DFT results

According to r2SCAN's bands fitted to HSE06's (with spin-orbit coupling), BeSnP2 in I-42d has an input bandgap (HSE06+SOC) of 1.58 eV.

At the r2SCAN's bands fitted to HSE06's (with spin-orbit coupling) level, Mg3CdO4 in Pmn21 shows an input bandgap (HSE06+SOC) of 3.74 eV.

At the r2SCAN's bands fitted to HSE06's (with spin-orbit coupling) level, Ag2ZnSiSe3S in Cm shows an input bandgap (HSE06+SOC) of 1.51 eV.

According to r2SCAN's bands fitted to HSE06's (with spin-orbit coupling), Ag2MgSiSe4 in Pc (temperature: 600, bands: hse06, carriers: electrons, doping: 19) has an input bandgap (HSE06+SOC) of 2.30 eV.